compound; symmetry; case; method; remark; result
tetragonal intermetallic BaCd₁₁; I4₁/amd, no. 141; r2SCAN-relaxed structure; r2SCAN + spin-orbit coupling; -; Fermi velocity averaged over the Fermi surface 8.38 ×10⁵ m/s
clean AlN(0001) slab with Al adatoms in 2×2 periodicity; -; "reaction H2(g) → H* + H* (dissociative adsorption; H goes to the Al rest atom and H to the Al adatom) at an adatom and the nearest rest atom (bare Al and bare Al), A_cell = 1.00 nm²"; HSE06-D3(BJ)//r2SCAN+rVV10; not checked against measurements; "binding energy of the reactant to the surface (negative if bound) -0.38 eV; E_rxn of the product vs. separated reactants -1.56 eV"
CH₂C(CH)CH₂(ads) on Ru(10-11); -; -; rev-vdW-DF2; this method missed its lab check; formation energy (reference species: CH₄(g), H₂(g)) 2.56 eV
NF₃ on clean Si(100)-p(2×2) with buckled dimers; -; undissociated, 0.85 molecules/nm²; r2SCAN+rVV10; at best metastable, as a reacted form is lower in r2SCAN+rVV10; "E_def,surf 0.03 eV; ΔE_def of the adsorbate 0.03 eV; interaction energy of the strained adsorbate and surface in the distortion/interaction analysis -0.36 eV; nonlocal vdW term of the adsorption energy -0.17 eV; zero-point energy change upon adsorption (ΔZPE) 0.03 eV; ω_max of the adsorbate (harmonic) 986 cm-1"
[MoO₂(C₆H₅O₂)₂] in aqueous solution; -; "octahedral, singlet, ligand bound by 2 phenolic O and 2 phenolic OH, protonated at coordinated phenolic O ×2; ligand, in any protonation state: catecholate"; ωB97M-V/SMD//B3LYP-D4 with 12 explicit outer waters; -; total IAO charge of the explicit outer hydration shell 0.19 e
clean (100)-oriented TiN surface; -; "reaction [C5H7O2]* + WF6 → F* + [C5H7O2]WF5* at a full inhibitor layer of acetylacetone (enol) (bound by Hacac → C5H7O2* + ½ H2; 3.4 per nm²), less one molecule per cell,, in-plane cell area 1.78 nm²"; optB88-vdW//r2SCAN+rVV10; "not checked against measurements; from a constrained structure, not a true saddle"; ΔE‡ relative to the separated reactants -0.50 eV
tetragonal ZrO₂; -; Zr-site Ta (Ta_{Zr}); DD-RSH-CAM; this charge state isn't settled; "distance between Ta and its nearest neighbor O in the -3 charge state 2.05 Å; Ta displacement from the ideal lattice site, charge state -3 0.55 Å"
Ti-doped InGaZnO₄ (R3m, 11.1% of Zn sites substituted, 1.4×10²¹ cm⁻³); -; periodically doped crystal, Ga and Zn segregated by layer, neutral dopants, cell held at the pristine r2SCAN size and shape, no spin-orbit interaction; r2SCAN; "not checked against measurements; one dopant per cell can't show mixed charge states; dopant states pin the Fermi level, so the carrier count is an estimate"; free electrons per dopant 1.18
the gas-phase dissociation MoEtCl⁻ (rearranged) → MoEt⁻ + Cl; -; -; ωB97M-V//ωB97X-D3(BJ); not checked against measurements; fragmentation energy at 0 K 4.96 eV
zinc-blende GeSi; F-43m, no. 216; Si-site Be (Be_{Si}), ordered cell, defect charge -2, defect density 1e20 cm⁻³, scattering by free carriers not included; r2SCAN + T-matrix and Boltzmann transport; "this method missed its lab check on dopants that give free carriers; the change in the bonds probably reaches beyond the atoms calculated; the real, disordered material conducts heat much less well"; "avg. phonon-defect scattering rate (ΔM only, f = 0.5 THz) 0.00066 ns⁻¹; avg. phonon-defect scattering rate (ΔM only, f = 1 THz) 0.011 ns⁻¹; avg. phonon-defect scattering rate (ΔM only, f = 1.5 THz) 0.059 ns⁻¹; avg. phonon-defect scattering rate (ΔM only, f = 2 THz) 0.22 ns⁻¹; avg. phonon-defect scattering rate (ΔM only, f = 3 THz) 2.4 ns⁻¹; avg. phonon-defect scattering rate (ΔM only, f = 4 THz) 4.1 ns⁻¹"
interstitial H in amorphous In-Zn oxide (In:Zn = 1:2); -; 156-atom sample no. 5; r2SCAN + transition-state theory; "a learned potential made the glass; the activation energy is too high, to judge by measurements"; "log10 D (cm²/s) at 100 °C, q = +1 -18.1; log10 D (cm²/s) at 200 °C, q = +1 -14.4; log10 D (cm²/s) at 300 °C, q = +1 -11.9; log10 D (cm²/s) at 400 °C, q = +1 -10.2"
amorphous indium gallium zinc oxide with an atomic ratio of In:Ga:Zn = 4:2:3; -; O atom (bonded to 2 In and 1 Ga at 1.84 to 2.13 Å), quenched sample no. 1, free of defects; LAK on r2SCAN geometries; "such values missed their lab check; a learned potential made the glass"; ¹⁷O quadrupole coupling constant (C_Q) 4.28 MHz